Computed values

Calculations on La$_{2}$Ni$_{4}$ZnGa$_{3}$ (P$\bar{4}$m2) with r²SCAN yield a ΔE$_{f}$ of -0.5 eV/atom.
With r²SCAN+rVV10, we obtain for Ba2Sn2Sb2As (C2/m) a ΔE$_{f}$ of -0.7 eV/atom.
With r²SCAN, we obtain for SrLaTcN$_{4}$ (P2$_{1}$/m) a ΔE$_{f}$ of -1.0 eV/atom.
With r²SCAN+rVV10, we obtain for Cs2KAlP2 (Ibam) a ΔE$_{f}$ of -0.7 eV/atom.